DFT results

| formula | space group | system | functional | remark | result |
|---|---|---|---|---|---|
| LiBiO₂ | #99 | +1.5% equibiaxial strain in (100) | PBE+D3(BJ) | doubtful: the cell's symmetry or starting geometry may have kept it from a lower structure | strain energy 0.006 meV per atom; mean biaxial stress (tension positive) 0.144 GPa |
| Zr3GeO8 | I-42m | - | HSE06@PBE | - | computed smallest valence-to-conduction band gap at the same k-point 6.251 eV |